Computed values

A (001)-oriented surface of Nb$_2$HfSb (Cmcm) (5.3 Å thick layer) was studied in GGA-PBEsol, where its vacuum work function equals 3.88 eV.
Within DFT-LDA, a (11$\bar{2}$0)-oriented surface of ZnV$_4$C$_2$S (P$\bar{6}$m2) (7.5 Å thick layer) is found to have a DOS near E$_F$ (about ±0.2 eV) of 0.884 states/eV per atom.
Within GGA-PBEsol, a (110)-oriented surface of ZnMg$_2$N$_2$ (I4/mmm) (8.8 Å thick layer) is found to have a surface energy γ of 0.72 J m⁻².
Experimentally, Gd2O3 (Ia-3) has a band gap of 5.2 eV. Within HSE06 hybrid DFT, A-gadolinium oxide is found to have a calculated maximum gap around the Fermi energy of 5.227 eV, a calculated energy gap between occupied and unoccupied states of 5.227 eV and a maximum spin magnetic moment on a single atom of 6.921 μ_B.
A sheet of TiBr2 (C2/m) (1 layer) was studied in rev-vdW-DF2, where its E$_{vac}$ − E$_{CBM}$ equals 4.35 eV.
AuPt$_2$Sc$_3$ (P4/mmm) was studied in r2SCAN meta-GGA, where its DOS near E$_F$ (about ±0.4 eV) equals 0.587 states/eV per atom.
Within r2SCAN+SOC, Mn substituting for Sn in Sr2SnO4 (P42/ncm) (1 in 4) is found to have a total spin magnetic moment of the cell of 3.001 μ_B, a maximum spin magnetic moment on a single atom of 2.784 μ_B and a maximum magnitude of the site-projected orbital moment of 0.017 μ_B.
A (101)-oriented surface of scheelite-type calcium molybdate (4.7 Å thick layer) was studied in AM05 (remark: doubtful: it includes the strain energy of another functional's geometry), where its surface energy γ equals 0.45 J m⁻².
Within GGA-PBEsol, AlGa$_4$As$_4$Sb (R3m) is found to have a cell volume per atom of 23.9 Å^3/atom.
Within r2SCAN meta-GGA, Ca$_{La}$ in InAuLaSr (F$\bar{4}$3m) (1 of 8 replaced) is found to have a cell parameter a of 7.784 angstrom, a mean distance between the dopant and its 8 nearest neighbours of 3.413 angstrom and a relative change in mean atomic volume of -0.359 %.
Within GAM, a (100)-oriented surface of ZnAuNi$_2$ (Pmmn) (8.5 Å thick layer) (remark: doubtful: it includes the strain energy of another functional's geometry) is found to have a surface energy γ of 1.21 J m⁻².
A neutral Ti vacancy (site 2 of 2) in HfTi2VSi8 (P1) (36-atom cell, from the pure elements) was studied in MS-PBEl (remark: doubtful: it includes the strain energy of another functional's geometry), where its defect formation enthalpy ΔH$_f$ equals 2.25 eV.
Within PET-OMat-S (machine-learned potential), CuNi$_2$Co$_2$ (P$\bar{3}$m1) is found to have an E$_{form}$ of 0.00 eV per atom.
Br$_{O}$ in cubic scandium oxide (1 of 24 replaced) was studied in GGA-PBEsol, where its ΔE$_{sub}$ equals 6.29 eV.
Ga$_{In}$ in InNi$_4$Zr (F$\bar{4}$3m) (1 of 4 replaced) was studied in PET-OMAD-S (machine-learned potential), where its ΔE$_{sub}$ equals -0.30 eV.
Within HSE06 hybrid DFT, Pd$_2$Pt$_6$La$_2$P (Cm) is found to have a DOS near E$_F$ (about ±0.4 eV) of 0.353 states/eV per atom.